1. SiC (P63mc), C on Si's site at the stacking fault (4,1) on (0001), 4H polytype, Zhdanov numbers counted towards the Si face, charge 0: PBEsol on rescaled r²SCAN geometries (VASP) (remark: not checked against measurements) stacking-fault segregation energy (site closest to the fault plane, bulk k-site reference, negative if favorable) 0.022 eV, segregation energy E_seg from the bulk cubic (k) site to the most favourable site near the fault (negative for binding) -0.012 eV